At the HSE06 level, the (010) facet of AsGa5P2Sb2 (space group Imm2, no. 44) (8.1 Å film) shows a surface energy of 0.6 J m-2.
According to HSE06, TaIrCuNi3 (space group R3m) has a volume of 12 A^3/atom.
At the mBEEF level, Mg3MnSn2Br18 (space group P-1) shows a largest on-site spin moment of 3.347 μB.
According to rMS-RPBEl, a Co substitutional on Ir in Ir2TaZr (space group P4/mmm, no. 123) (1 in 16) (remark: doubtful: it includes the strain energy of another functional's geometry) has a substitution energy E_sub of 1.1 eV.
According to HSE12, the (10-10) facet of CrKS2 (space group P-3m1, no. 164) (9.3 Å film) has an ionization energy of 5.1 eV.
At the HSE06 level, a neutral vacancy on the O sublattice (next to 2 Ni) in BiInNi2O6 (space group R3, no. 146) (40-atom cell) shows an electronic density of states near the Fermi level (within about 0.4 eV) of 0.026 states/eV per atom, a degree of spin polarisation around EF of 37.65 %, a total spin moment ms of the cell of 10 μB and a largest on-site spin moment of 1.651 μB.
According to rVV10, a neutral Cu interstitial defect in AsNbO4 (space group P-1, no. 2) (36-atom cell, from the pure elements) has an energy of formation of 1.8 eV.
At the PBEsol level, the (100) facet of CoNa2O4Sr (space group I-4, no. 82) (5.7 Å film) shows a surface energy of 0.7 J m-2.
At the PBEsol level, P substituting for Te (site 2 of 2) in Cd5ZnS4Te2 (space group P3m1) (1 in 8) (remark: doubtful: the moment doesn't fit the electron count, so bands are partly filled on this k-mesh) shows a total spin moment ms of the cell of 0.555 μB and a largest on-site spin moment of 0.096 μB.
At the PBEsol level, a (10-10)-oriented slab of Cr2W (about 8 Å thick, with V for the outermost Cr) shows a mean NN distance of 2.397 Å, a thickness between the outermost atoms of 7.209 Å and a nearest-neighbor distance between a substituted site and the rest of the film of 2.346 Å.
According to HSE06, AsCr3Cu2S8 (space group R-3m, no. 166) has a largest on-site spin moment of 2.828 μB.
According to SCAN+rVV10, LiAgLu2Te4 (space group P2/m) has an enthalpy of mixing ΔH_mix from the P-3m1 end members LiLuTe2 and AgLuTe2 of 2.481 meV atom⁻¹.